DFT results

SrB6 in Pm-3m, in the CaB6 lattice
functional: GGA-PBEsol
G_Hill: 119.2 GPa
E_VRH: 290.5 GPa
C11: 466.6 GPa
C12: 24.64 GPa
C44: 76.81 GPa
ν_VRH: 0.218

U2NiAgSn2 in P-6m2
functional: PET-OMat-S (machine-learned potential)
G_Hill: 43.14 GPa
E_VRH: 112.1 GPa
C11: 151.5 GPa
C12: 90.56 GPa
C13: 61.00 GPa
C33: 122.2 GPa